Simulation summary

[r²SCAN] GaN in P63mc, Cd on Ga's site at the perfect basal screw dislocation, Burgers vector 1/3⟨11-20⟩, line along ⟨11-20⟩, core structure: shuffle set, in the middle of a six-membered ring, one defect per 12.7 Å of line: nearest-neighbor distance of Cd at the dislocation core, charge state -1 = 2.21 Å, Löwdin atomic charge of Cd at the dislocation core (defect charge state -1) = 1.54 e, core-centre distance of the minimum-energy site, charge -1 = 1.3 Å, percentage excess in Voronoi volume, in the pristine core, at its preferred site in charge state -1 = 2.1 %
[r²SCAN] cubic GaAs in F-43m, cubic, Ga-site Cd at the 90° As-core Shockley partial, Burgers vector 1/6⟨112⟩, line along ⟨110⟩, glide plane (111), core structure: glide set, with the double-period reconstruction, one defect per 16.0 Å of line: shortest interatomic distance from Cd in the bulk crystal (charge state -1) = 2.58 Å, Löwdin partial charge of Cd in the bulk for the -1 charge state = 1.29 e